Calculated properties

Si0.5Ge0.5(100)-(2×1):H surface with one H bonded to each dimer atom, recoil ejection of GeH from the surface, kick along the outward normal to the group GeH as a whole, which has 3 Ge-Si bonds to the surface and whose Ge lies 1.49 Å below the highest atom, 1.22 nm² cell at 0 K, one trajectory after a recoil of 9.832 eV by r²SCAN molecular dynamics => outward z-displacement of GeH at time 113.13 fs 3.51 Å, outward z-displacement of GeH at time 141.83 fs 4.01 Å, outward z-displacement of GeH at time 176.63 fs 4.51 Å